Computed values

At the r²SCAN+rVV10 level, MoO2Cl2 adsorbed on a full inhibitor layer of butyltrihydroxysilane (bound by Si(nBu)(OH)3 + H* → SiC4H11O2* + H2O; 2.8 per nm²), less one molecule per cell, on amorphous SiO2 film surface with an areal OH density of 4.1/nm² (1.45 nm² supercell) (remark: one patch of a glass that a learned potential made; the slab has a lower form) shows a minimum O(molecule)–H(inhibitor) distance of 1.91 angstrom, a minimum Mo(molecule)–O(surface) distance of 2.50 angstrom, a minimum Mo(molecule)–O(inhibitor) distance of 2.19 angstrom, a precursor Mo height relative to the top of the undisturbed layer (highest heavy atom) of -3.4 angstrom and a sum of the Bader net atomic charges over the adsorbed molecule of -0.13 e.

According to r²SCAN+rVV10, tricarbonyl(trimethylenemethane)ruthenium adsorbed on a full inhibitor layer of butylphosphonic acid (bound by BuPO3H2 → PC4H10O3* + H*; 3.8 per nm²), less one molecule per cell, on clean (001) surface of C54-type TiSi2 (1.57 nm² supercell) (remark: the slab has a lower form) has a minimum O(molecule)–H(inhibitor) distance of 2.40 angstrom, a precursor Ru height relative to the top of the undisturbed layer (highest heavy atom) of -1.8 angstrom and a sum of the Bader net atomic charges over the adsorbed molecule of -0.01 e.

According to r²SCAN+rVV10, tricarbonyl(trimethylenemethane)ruthenium adsorbed on a full inhibitor layer of trimethoxy(propyl)silane (bound by Si(nPr)(OMe)3 + H* → SiC5H13O2* + CH4O; 2.3 per nm²) on monoclinic ZrO2(-111), hydroxylated (4.5 bridging OH per nm²) (1.33 nm² supercell) has a minimum O(molecule)–H(inhibitor) distance of 2.54 angstrom, a precursor Ru height relative to the top of the undisturbed layer (highest heavy atom) of 1.6 angstrom and a sum of the Bader net atomic charges over the adsorbed molecule of -0.01 e.

According to r²SCAN+rVV10, tricarbonyl(cycloheptatriene)molybdenum adsorbed on a full inhibitor layer of ethanol (bound by EtOH → C2H5O* + ½ H2; 5.9 per nm²), less one molecule per cell, on clean Mo(110) surface (1.54 nm² supercell) (remark: it binds more strongly between the inhibitors; the reference layer relaxed to a lower form) has a minimum O(molecule)–H(inhibitor) distance of 2.54 angstrom, a precursor Mo height relative to the top of the undisturbed layer (highest heavy atom) of 3.3 angstrom and a sum of the Bader net atomic charges over the adsorbed molecule of -0.33 e.